First-principles data

| Formula | Functional | Remark | Result |
|---|---|---|---|
| O-site N dopant in amorphous InGaZnO (In/Ga/Zn = 2/3/1) | HSE06 (relaxed in HSE06) | a learned potential made the glass; not checked against measurements, and a related check on crystals missed | standard deviation over sites of the transition level (+1/0) 0.58 eV; standard deviation over sites of the transition level above valence band (+1/0) 0.51 eV |
| fluorine substituting for oxygen in amorphous gallium zinc oxide with Ga:Zn = 2:1 | HSE06 (relaxed in HSE06) | a learned potential made the glass; not checked against measurements | standard deviation over sites of the transition level (+1/-1) 0.24 eV |
| interstitial hydrogen in amorphous indium gallium tin oxide (In:Ga:Sn = 1:1:1) | HSE06 (relaxed in HSE06) | a learned potential made the glass; not checked against measurements; the RPA puts such levels lower in energy | standard deviation over sites of the transition level (+1/-1, counting only the hydride at -1) 0.18 eV |
| F on O's site in amorphous Ga-Zn oxide (Ga:Zn = 5:1) | HSE06 | a learned potential made the glass; not checked against measurements | standard deviation over sites of the transition level (+1/-1) 0.25 eV |
| H at an interstitial site in amorphous Sn-Zn oxide (Sn:Zn = 1:2 at. ratio) | HSE06 | a learned potential made the glass; not checked against measurements; the RPA puts such levels lower in energy; some of its traps are shallow in r2SCAN, and may ionise in a larger cell | standard deviation over sites of the transition level (+1/-1) 0.25 eV; standard deviation over sites of the transition level (+1/-1, after any downhill hop at each charge) 0.24 eV; standard deviation over sites of the transition level (+1/-1, counting only the hydride at -1) 0.26 eV |
| interstitial O in amorphous In-Ga-Zn oxide (In:Ga:Zn = 3:1:1) | HISS | a learned potential made the glass; not checked against measurements, and a related check on crystals missed | standard deviation over sites of the transition level (0/-2) 0.25 eV; standard deviation over sites of the transition level above valence band (0/-2) 0.23 eV |
| H at an interstitial site in amorphous In-W oxide (In:W = 14:1 at. ratio) | HISS | a learned potential made the glass; not checked against measurements; single trapped electrons weren't searched, and may be lower in hybrids | standard deviation over sites of the transition level (+1/-1, counting only the hydride at -1) 0.19 eV |